First-principles data

With r2SCAN+rVV10, we obtain for wz-AlN:Ca,Ti with 4.17% Ca and 4.17% Ti as percentages of all cation sites (fully relaxed, one Al44Ca2Ti2N48 SQS, uniform switching through the layered hexagonal (P6_3/mmc) structure) an anion switching displacement relative to the cations (mean) of 1.168 Å and an average dynamical charge per anion along the switching path of -2.99 e.
Calculations on polar orthorhombic (Pca21) ZrO2 with Y on 6.25% of the cation sites and Ta on 6.25% of the cation sites ((001) film at 0% biaxial strain, one quasi-random Zr28Y2Ta2O64 cell, uniform polarization reversal through the tetragonal structure) with r2SCAN+rVV10 yield an anion switching displacement relative to the cations (mean) of 0.568 Å and an average dynamical charge per anion along the switching path of -1.97 e.
Calculations on wurtzite-type AlN with ytterbium substituted on 4.17% of the cation sites (fully relaxed, one Al46Yb2N48 SQS, uniform switching through the layered hexagonal (P6_3/mmc) structure) with r2SCAN+rVV10 yield an anion switching displacement relative to the cations (mean) of 1.174 Å and an average dynamical charge per anion along the switching path of -2.97 e.
With r2SCAN+rVV10, we obtain for polar orthorhombic (Pca21) Hf0.5Zr0.5O2 with Sc on 6.25% of the cation sites and compensating vacancies on 1.56% of the O sites (stress-free, one quasi-random Hf15Zr15Sc2O63 cell, uniform polarization reversal through the tetragonal structure) an anion switching displacement relative to the cations (mean) of 0.543 Å and an average dynamical charge per anion along the switching path of -1.96 e.
Calculations on wurtzite Zn0.67Mg0.33O with 6.25% uncompensated vacancies on the oxygen sublattice (fully relaxed, one Zn32Mg16O45 SQS, uniform switching through the layered hexagonal (P6_3/mmc) structure) with r2SCAN+rVV10 yield an anion switching displacement relative to the cations (mean) of 1.183 Å and an average dynamical charge per anion along the switching path of -2.14 e.
With r2SCAN+rVV10, we obtain for polar orthorhombic (Pca21) HfO2 with Ti on 6.25% of the cation sites ((111) film at +1% biaxial strain, one quasi-random Hf30Ti2O64 cell, uniform polarization reversal with the polar and spacer layers swapping roles) an anion switching displacement relative to the cations (mean) of 0.537 Å and an average dynamical charge per anion along the switching path of -1.94 e.
With r2SCAN+rVV10, we obtain for polar orthorhombic ZrO2 (space group Pca2_1) with 6.25% of the cations replaced by La and 6.25% by Nb (zero stress, one Zr28La2Nb2O64 SQS supercell, coherent switching path through the t-phase) an anion switching displacement relative to the cations (mean) of 0.558 Å and an average dynamical charge per anion along the switching path of -1.98 e.
Calculations on wurtzite Al0.67Sc0.33N with Mg on 2.08% of the cation sites and Hf on 2.08% of the cation sites (stress-free, one quasi-random Al30Sc16HfMgN48 cell, uniform polarization reversal through the layered hexagonal structure) with r2SCAN+rVV10 yield an anion switching displacement relative to the cations (mean) of 1.025 Å and an average dynamical charge per anion along the switching path of -3.03 e.